Crystal; Space group; Functional; Remark; Electron effective mass [m_e]
Sr3Zn3Bi2AsH3; R3; MGGAC; doubtful; 0.15
Rb2AuCuSe2; C2/m; LDA; -; 0.38
Mg2Cd3S4Te; R3m; HLE17; -; 0.26
InAlS3; R3m; rev-vdW-DF2; -; 0.21
ordered RbSi0.5Ge0.5H3; Pm; PBEsol; -; 0.87
MgCd4Se3Te2; R3m; PBEsol; -; 0.07
BaCaBiPO6; R3; HSE06; doubtful; 0.50
Zn3BiI3; Pm; PBEsol; doubtful: the gap is so narrow that the bands may be inverted; 0.06
MgGa2PbN4; I-42m; LDA; -; 0.11
Ag2CaSnCl6; R3; r2SCAN; -; 2.14
Ba2CuAgO3; Cm; r2SCAN; -; 0.84
MgSbTe2Br; C2/m; PBEsol; -; 0.21